crystal	space group	system	theory	remark	result
4H-carborundum	No. 186	Tc_Si, on the quasi-cubic site of Si, net spin 2 μB at charge +1 and 1 μB at charge 0	DFT (r2SCAN)	this method missed its lab check	(+/0) charge transition level above the VBM 1.39 eV; (+/0) charge transition level below the CBM 1.22 eV
HfO2	P42/nmc	Nb on Hf's site	G0W0 from r²SCAN + r²SCAN relaxation energies	less sure for a partly filled d or f shell; the host's gap may be too narrow; not converged with the cell's size; not checked against measurements	(+/0) charge transition level above the VBM 4.17 eV